DFT results

Calculations on C14H13N3O (P21) with r²SCAN+rVV10 yield a mean Bader atomic volume of carbon of 10.2 Å3, a mean Bader atomic volume of hydrogen of 6.6 Å3, a mean Bader atomic volume of oxygen of 14.0 Å3 and a mean Bader atomic volume of nitrogen of 13.9 Å3.

Calculations on C6H14O6 (P2_1, no. 4) with r²SCAN+rVV10 yield an E above hull of 179 meV atom⁻¹, an atomisation energy per atom of 4.28 eV per atom and a crystallographic density Dx of 1.59 g/cc.